Calculated properties

## O6Ta3V in P1, triclinic
PBE results
density: 8.66 g/cm³
energy above competing phases: 40 meV/atom
cohesive energy: 7.21 eV/atom